First-principles data

Task: estimate the PBEsol result for MgCd₃S₂Se₂ (Cm).
Answer: B0 56 GPa

Task: estimate the PBE result for the (010) surface of Hf3CN2 (Immm) (4.6 Å film).
Answer: electronic DOS in a window of about ±0.2 eV centered on the Fermi energy 0.398 states/eV per atom

Q: What does revPBE give for LiNbO3-type lithium metatantalate(112̄0) (d_slab = 10.4 Å)?
A: The CBM depth below vacuum is 2.90 eV.

Q: What does LDA give for oxygen-site nitrogen (N(O)) (next to 1 Ge and 2 Hf) in hafnium germanate (HfGeO₄) (Cmmm) (12.5% N doping)?
A: The total magnetic moment per cell is 1 μ_B and the max. atomic spin moment ms is 0.782 μ_B.

Q: What does LDA give for NbWMo₂S₈ (Pmm2) (remark: doubtful: it includes the strain energy of another functional's geometry)?
A: The formation energy from the elements is -1.12 eV atom⁻¹.

Task: estimate the SevenNet-l3i5+D3(BJ) (machine-learned potential) result for GeSi₃O₈ (P2/m).
Answer: VRH shear modulus G 173.8 GPa and E_VRH 429.2 GPa

Task: estimate the r2SCAN+D3(BJ) result for AuAg9In2 (P4/mmm).
Answer: electronic DOS in a window of about ±0.4 eV centered on the Fermi energy 0.283 states/eV per atom

Task: estimate the PET-OMAD-S (machine-learned potential) result for Ta₃Ge₄Si₂ (C222).
Answer: VRH shear modulus G 114.2 GPa and E_VRH 278.8 GPa

Q: What does PBE give for D0a Cu₃Al(001) (d_slab = 4.6 Å)?
A: The mean nearest-neighbour (NN) spacing is 2.508 Å, the film thickness (nucleus to nucleus) is 2.655 Å and the shortest nearest-neighbor distance is 2.505 Å.

Q: What does PBEsol give for NiMg(110) (Pm3̄m) (d_slab = 8.5 Å)?
A: The work function Φ is 3.88 eV.

Task: estimate the PBEsol result for carbon-site chlorine (Cl(C)) (site 2 of 2) in Hf₄C₃N (R3̄m) (on 1 of 12 sublattice sites).
Answer: electronic DOS in a window of about ±0.4 eV centered on the Fermi energy 0.229 states/eV per atom

Task: estimate the LDA result for a neutral Te vacancy (site 1 of 3) in Ge5S2Te3 (Cm) (30-atom cell, from the pure elements) (remark: doubtful: it includes the strain energy of another functional's geometry).
Answer: formation enthalpy 2.50 eV